DFT results

Q: What does DFT-HSE06 give for the Ta_Zr-La_Zr associate in monoclinic zirconium dioxide (charge -1, spin 1/2, about C1 symmetry, nucleus: Zr with 7 O at 2.02 to 2.29 Å, 3.96 Å from the atom with the most spin) (remark: hardly checked against measurements for such a metal; the isotropic part lacks core polarization)?
A: The anisotropic component (A∥ − A_iso)/2 of the ⁹¹Zr hyperfine tensor is 0.87 MHz.

Task: estimate the r²SCAN on HSE06 geometries result for C on O's site next to Si on Hf's site in HfZrO4 (space group Pc) (polar orthorhombic phase, Hf and Zr in alternate (001) planes, charge -1, spin 1/2, on the O site with 2 Hf and 2 Zr at a mean 2.19 Å, about C1 symmetry, nucleus: Zr with 6 O at 2.04 to 2.28 Å and 1 C at 2.33 Å, 2.33 Å from the atom with the most spin) (remark: this charge is never the stable one; the isotropic part lacks core polarization; in a test radical the isotropic part was over 25% off the all-electron value).
Answer: anisotropic component (A∥ − A_iso)/2 of the ⁹¹Zr hyperfine tensor -6.89 MHz